We ran r²SCAN on interstitial H in amorphous In2O3 (in cells of 150 atoms) (charge -1, as a hydroxyl whose O is bonded to In at 2.12 Å, In at 2.13 Å, In at 2.31 Å, with the next O 1.63 Å from H) (remark: a learned potential made the glass; this method's wavenumbers just missed their lab check) and found that its harmonic O–H stretch wavenumber is 3100 cm⁻¹, its d(O–H) is 0.994 Å and its QTAIM charge of H is 0.61 e.

When hydrogen interstitial defect in a-In-Ge-O, In/Ge = 5/1 (charge +1, as a hydroxyl whose O is bonded to In at 2.15 Å, In at 2.26 Å, In at 2.49 Å, with the next O 1.8 Å from H) is calculated with r²SCAN (remark: a learned potential made the glass; this method's wavenumbers just missed their lab check), the harmonic O–H stretch wavenumber is 3137 cm⁻¹, the d(O–H) is 0.997 Å and the QTAIM charge of H is 0.61 e.